Calculated properties

r2SCAN+rVV10 predicts that ZnPt3O8 [R-3m] has a bulk modulus of 87 GPa.

DFT (r2SCAN) gives AlCu₂Ti₃ [P4/mmm, #123] a bulk modulus of 128 GPa.